First-principles data

PBEsol ΔSCF on r²SCAN+rVV10 geometries gives a surface Zr atom (bonded to 6 O, and to C of the adsorbate; 1.6 Å below the adsorbate-free surface's top heavy atom) beside intact adsorbed Pt(MeCp)Me3 on hydroxylated monoclinic ZrO2(-111) surface (4.5 bridging OH/nm²) (surface coverage 0.75 nm⁻²) (remark: its lab check passed, but had no case like this; its calibration, in a metal, may not carry over; less sure for a transition metal in a compound) a Zr 3d5/2 core-level binding energy (CLBE, from the surface's pre-adsorption vacuum level, aligned to one measured peak) of 185.51 eV.